reaction (Cp)* → cyclo[CCHCHCHCH]* + H* on Si/Ti-terminated C54-TiSi2(131) (axes a < b < c) by rev-vdW-DF2 (remark: this method missed its lab check) => activation energy from the adsorbed reactant 1.44 eV
a-In-Ga-O (cation ratio In:Ga = 3:1), O atom (bonded to 2 In and 1 Ga; 3.11 Å from the defect) at an O vacancy with one H 2.3 Å away (charge -1; as H on metal; the missing O was bonded to 4 In; the metals nearest to the vacant site are Ga at 1.6 Å, In at 2.2 Å, In at 2.3 Å, In at 2.6 Å and In at 3.7 Å) by LAK on r2SCAN geometries (remark: such values missed their lab check; a learned potential made the glass; it may ionize in a larger cell; metals trap two of the electrons, and in HSE06 such forms are almost never as stable as charge +1) => ¹⁷O NMR quadrupolar coupling parameter C_Q 4.82 MHz
amorphous Al<sub>2</sub>O<sub>3</sub>/amorphous InGaZnO<sub>4</sub> heterostructure, O atom (bonded to 1 Al at 1.79 Å, 1 Ga at 1.80 Å and 1 In at 2.23 Å; 2.4 Å from the defect's centre; 0.4 Å into the amorphous InGaZnO4 from the interface) at an O vacancy (charge +2; 0.2 Å into the amorphous InGaZnO4 from the interface) in a stack by r2SCAN ΔSCF on HSE06 geometries (remark: atoms' shifts narrowly missed their lab check; one small model of the interface; includes a wider rearrangement of the stack; not converged with the cell's size) => O 1s CLS vs. mean BE inside defect-free a-InGaZnO<sub>4</sub> 0.87 eV
MoCl<sub>5</sub> + HBr → MoBrCl<sub>4</sub> + HCl (gas-phase protonolysis) by transition-state theory with Eckart tunneling on r2SCAN-D4//ωB97X-D3(BJ) (remark: the same calculation in ωB97M-V missed its lab check on rates) => log₁₀ of the rate coefficient in cm³ molecule⁻¹ s⁻¹ at 100 °C in the high-pressure limit -14.7, log₁₀ of the rate coefficient in cm³ molecule⁻¹ s⁻¹ at 200 °C in the high-pressure limit -14.5, log₁₀ of the rate coefficient in cm³ molecule⁻¹ s⁻¹ at 300 °C in the high-pressure limit -14.3, log₁₀ of the rate coefficient in cm³ molecule⁻¹ s⁻¹ at 400 °C in the high-pressure limit -14.1
non-crystalline In–Ga–Zn oxide with [In]:[Ga]:[Zn] = 3:2:1, O atom (bonded to 2 In and 1 Ga; 3.35 Å from the defect) at an O vacancy (charge +2; the missing O was bonded to 2 In and 1 Ga; nearest metals Ga at 2.1 Å, In at 2.4 Å, In at 2.4 Å, In at 3.5 Å and Ga at 3.7 Å) by r²SCAN (remark: not checked against measurements; a learned potential made the glass; without the cell's charged background, about 0.2 eV higher per unit of positive charge; with the core hole its sign may differ) => initial-state chemical shift of the O 1s binding energy from its mean in the defect-free film 0.06 eV, defect-induced initial-state shift in the O 1s binding energy of the same atom 0.46 eV
Ta(OH)<sub>3</sub>Br<sub>2</sub> + H<sub>2</sub>O → Ta(OH)<sub>4</sub>Br + HBr (gas-phase protonolysis) by CCSD(T)//ωB97X-D3(BJ) (remark: the same calculation in ωB97M-V missed its lab check on activation energies; its basis overbinds saddles with such heavy atoms, so the barrier is probably too low) => relative enthalpy ΔH of the singlet TS in step 1 of 2 at 298 K (separated reactants as zero) -11.4 kJ mol⁻¹
non-crystalline In–Ga–Zn oxide with [In]:[Ga]:[Zn] = 2:3:1, O atom (neighbours Ga at 1.84 Å (which has 5 O), Ga at 1.87 Å (4 O)), defect-free, melt-quenched sample 5 by r²SCAN (remark: not checked against measurements; a learned potential made the glass) => initial-state chemical shift of the O 1s binding energy from its mean in the defect-free film -0.28 eV
Ge, Au<sub>Ge</sub>, at the measured lattice, charge 0, spin 1/2, about Cs symmetry, nucleus: Ge with 3 Ge at 2.43 to 2.48 Å and 1 Au at 2.48 Å, with the most spin, mean of 2 alike by DD-PBE0 on HSE06 geometries (remark: sensitive to the k-mesh) => net spin within the atom's Voronoi cell 0.123 electrons